When LuMn₂O₅ (Pbam) is calculated with r2SCAN+U, the me* is 4.00 m0.